Zr6InSi [Pm-3] by DFT-r2SCAN → E_f -0.31 eV per atom
CaZnSi [P6₃/mmc] by DFT-HSE06 → E_f -0.46 eV per atom
Be₂Zn₂SeS₃ [C2] by PET-OMAD-S (machine-learned potential) → E_f -0.90 eV per atom
β-MgAgSb [P4/nmm] by r2SCAN+rVV10 → E_f -0.23 eV per atom
Ti₂CuAl₃ [Cmmm] by DFT-HSE06 → E_f -0.43 eV per atom
YZnGa₅ [P4/mmm] by DFT (LDA) → E_f -0.30 eV per atom
Be3Cd2Zn2Te7 [R3m] by PET-OMAD-S (machine-learned potential) → E_f -0.31 eV per atom
TiTaNb2 [Pmmm] by DFT (LDA) → E_f 0.02 eV per atom
TaNbWMo [P4mm] by SCAN+rVV10 → E_f -0.13 eV per atom
BaSrPtGe [R3m] by OFR2 → E_f -0.74 eV per atom
InGaSe₃ [Cmc2₁] by r2SCAN+D3(BJ) → E_f -0.70 eV per atom
Rb2Cu2SSe [Amm2] by MACE-MPA-0 (machine-learned potential) → E_f -0.74 eV per atom
MgHgZn₂Te₄ [P3m1] by MACE-MPA-0+D3(BJ) (machine-learned potential) → E_f -0.40 eV per atom
CaYPS [R3m] by PET-OMAD-S (machine-learned potential) → E_f -1.87 eV per atom
Hf₂TiTe₆ [P3̄m1] by vdW-DF2 (remark: doubtful: it includes the strain energy of another functional's geometry) → E_f -0.67 eV per atom
TaSiP₂ [Amm2] by PET-OMAD-S (machine-learned potential) → E_f -0.44 eV per atom
Ag₂In₂Zr₂Te₅Se [Pm] by DFT-PBEsol → E_f -0.54 eV per atom
In2Sc3P3N2 [C2/m] by DFT-HSE06 (remark: doubtful: it includes the strain energy of another functional's geometry) → E_f -0.82 eV per atom
CaZnC₂N₄ [R3̄m], (1,1) superlattice by DFT (LDA) (remark: doubtful: it includes the strain energy of another functional's geometry) → E_f -0.70 eV per atom
Hf₂NbCN₂ [Imm2] by WC (remark: doubtful: it includes the strain energy of another functional's geometry) → E_f -1.43 eV per atom
YAg₅As [P4/mmm] by vdW-DF3-opt2 (remark: doubtful: it includes the strain energy of another functional's geometry) → E_f 0.00 eV per atom
LiAgO [F4̄3m] by SOGGA → E_f -0.62 eV per atom
Hf₄InC₂As [P6̄m2] by DFT-r2SCAN → E_f -0.98 eV per atom
Mn₂SnSe₄ [Cmmm] by optB86b-vdW (remark: doubtful: it includes the strain energy of another functional's geometry) → E_f -0.33 eV per atom